Calculated properties

SiSn2Ti6 in P-62m, No. 189; PBEsol; min. optical phonon freq. at Γ (imag. as negative) 115.3 cm⁻¹; 300 K lattice-scattering resistivity in the basal plane 96.93 uOhm cm; c-axis ρe-ph at 300 K 14.90 uOhm cm; EPC constant λ 0.163; average distance an electron travels between collisions at 300 K 7.756 nm
Ge4Se4SnTe in R3m, No. 160, -0.75% biaxial strain in the (0001) plane; SevenNet-l3i5 (machine-learned potential); min. optical phonon freq. at Γ (imag. as negative) 28.12 cm⁻¹
ordered Mg0.75Zn0.25S in R-3m, No. 166, on the lattice of Mg3ZnSe4; PET-MAD-S 1.6 (machine-learned potential); min. optical phonon freq. at Γ (imag. as negative) -67.32 cm⁻¹
AsB6P2Sb3 in P3m1, No. 156; optPBE-vdW; min. optical phonon freq. at Γ (imag. as negative) 62.29 cm⁻¹